When K8CmO6 (space group R-3) is calculated with DFT-HSE06, the calculated band gap is 0.91 eV. We ran DFT-HSE06 on RbMoF<sub>4</sub> (space group P2<sub>1</sub>/c) and found that its calculated band gap is 3.66 eV. We ran DFT-HSE06 on K<sub>2</sub>MnGeF<sub>6</sub> (space group R-3) and found that its calculated band gap is 4.65 eV. We ran DFT-r2SCAN on Cr<sub>2</sub>GeN (space group Cmcm) and found that its calculated band gap is 0.00 eV. When FrGaH<sub>4</sub> (space group P4<sub>2</sub>/nmc) is calculated with DFT-HSE06, the calculated band gap is 5.75 eV. We ran DFT-r2SCAN on Mg2CrB6 (space group Pbam) and found that its calculated band gap is 0.00 eV. When Y2Au6Ga (space group P-3m1) is calculated with DFT-r2SCAN, the calculated band gap is 0.00 eV. When MgV5O10 (space group P1) is calculated with DFT-HSE06, the calculated band gap is 1.24 eV.